Calculated properties

Crystal & Case & Theory & Remark & Energy of the L valley above the CBM (undoped) [eV] & Doping-induced change in the conduction valley offset E_L − E_c [eV] \\
\hline
bulk GaAs (F-43m) in which 3.7% of the gallium sites are occupied by zinc (impurity density 8.1×10²⁰ cm⁻³) & periodic array of neutral dopants, at the undoped r2SCAN lattice, no spin-orbit coupling & LAK on r2SCAN geometries & not checked against measurements & 0.272 & 0.008 \\
GaAs (F-43m) with Cd on 3.12% of the Ga sites (6.9×10²⁰ cm⁻³) & periodic array of neutral dopants, at the undoped r2SCAN lattice, no spin-orbit coupling & LAK on r2SCAN geometries & not checked against measurements & 0.269 & 0.021 \\
bulk SiGe (F-43m) in which 3.12% of the silicon sites are occupied by lead (impurity density 7.3×10²⁰ cm⁻³) & ordered alloy, periodic array of neutral dopants, at the undoped r2SCAN lattice, no spin-orbit coupling & r2SCAN & not checked against measurements & 0.421 & 0.006 \\
bulk GaAs (F-43m) in which 3.7% of the arsenic sites are occupied by tellurium (impurity density 8.1×10²⁰ cm⁻³) & periodic array of neutral dopants, at the undoped r2SCAN lattice, no spin-orbit coupling & TASK on r2SCAN geometries & not checked against measurements & 0.337 & -0.026 \\
SiGe (F-43m) with P on 1.56% of the Ge sites (3.7×10²⁰ cm⁻³) & ordered alloy, periodic array of neutral dopants, at the undoped r2SCAN lattice, no spin-orbit coupling & TASK on r2SCAN geometries & not checked against measurements & 0.541 & 0.032 \\
bulk SiGe (F-43m) in which 3.12% of the germanium sites are occupied by bismuth (impurity density 7.3×10²⁰ cm⁻³) & ordered alloy, periodic array of neutral dopants, at the undoped r2SCAN lattice, no spin-orbit coupling & HSE06 on r2SCAN geometries & not checked against measurements & 0.427 & 0.046 \\
SiGe (F-43m) with Al on 6.25% of the Si sites (1.5×10²¹ cm⁻³) & ordered alloy, periodic array of neutral dopants, at the undoped r2SCAN lattice, no spin-orbit coupling & LAK on r2SCAN geometries & not checked against measurements & 0.450 & 0.061 \\
GaAs (F-43m) with B on 6.25% of the Ga sites (1.4×10²¹ cm⁻³) & periodic array of neutral dopants, at the undoped r2SCAN lattice, no spin-orbit coupling & LAK on r2SCAN geometries & not checked against measurements & 0.276 & 0.058 \\
bulk GaAs (F-43m) in which Sn substitutes for 6.25% of the Ga (N_Sn = 1.4×10²¹ cm⁻³) & periodic array of neutral dopants, at the undoped r2SCAN lattice, no spin-orbit coupling & r2SCAN & not checked against measurements & 0.411 & -0.004 \\
GaAs (F-43m) with Al on 6.25% of the Ga sites (1.4×10²¹ cm⁻³) & periodic array of neutral dopants, at the undoped r2SCAN lattice, no spin-orbit coupling & r2SCAN & not checked against measurements & 0.411 & -0.033 \\
bulk SiGe (F-43m) in which 0.926% of the germanium sites are occupied by phosphorus (impurity density 2.2×10²⁰ cm⁻³) & ordered alloy, periodic array of neutral dopants, at the undoped r2SCAN lattice, no spin-orbit coupling & r2SCAN & not checked against measurements & 0.421 & -0.062 \\
bulk SiGe (F-43m) in which Sn substitutes for 6.25% of the Ge (N_Sn = 1.5×10²¹ cm⁻³) & ordered alloy, periodic array of neutral dopants, at the undoped r2SCAN lattice, no spin-orbit coupling & HSE06 on r2SCAN geometries & not checked against measurements & 0.426 & 0.053 \\